{"compound": "caesium sulfamate", "space_group": "P21/c", "system": "(100)-oriented surface, outermost layer O, subsurface Cs, from the bulk band edges", "method": "r²SCAN", "E_vac − E_VBM [eV]": 6.5}